Calculated properties

NiZn3 [P63/mmc] by r2SCAN => 3d orbital population per Ni atom (occupied states) 9.1, occupied Ni 3d band centre relative to EF -1.81 eV, 3d orbital population per Zn atom (occupied states) 10, occupied Zn 3d band centre relative to EF -7.82 eV
hexagonal ordered Na2Mg0.5Cd0.5Pb [P-6m2] by r2SCAN => density of states at the Fermi level with spin-orbit coupling 0.04 per eV per atom